Simulation summary

| formula | symmetry | system | theory | result |
|---|---|---|---|---|
| alpha-quartz SiO2 | P3221 | B on Si's site next to C on O's site, charge -1, spin 1, about C1 symmetry, nucleus: O with 1 B at 1.47 Å and 1 Si at 1.57 Å, 2.5 Å from the atom with the most spin | HSE06 | ¹⁷O isotropic hyperfine coupling constant -10.0 MHz; anisotropic ¹⁷O hyperfine coupling constant b (A∥ = a + 2b) -2.07 MHz; ¹⁷O nuclear quadrupole coupling e²Qq/h -5.98 MHz; asymmetry parameter η 0.22; net spin within the atom's Voronoi cell 0.028 electrons; s contribution to the site's PAW-sphere spin magnetisation 0.002 electrons |
| m-HfO₂ | - | Cu-for-Hf substitution (CuHf), charge -2, spin 1/2, about C1 symmetry, nucleus: O with 1 Cu at 1.91 Å and 2 Hf at 1.99 to 2.09 Å, 1.91 Å from the atom with the most spin | DD-PBE0 on HSE06 geometries | ¹⁷O isotropic hyperfine coupling constant -43.2 MHz; anisotropic ¹⁷O hyperfine coupling constant b (A∥ = a + 2b) -10.8 MHz; ¹⁷O nuclear quadrupole coupling e²Qq/h -2.49 MHz; net spin within the atom's Voronoi cell 0.060 electrons |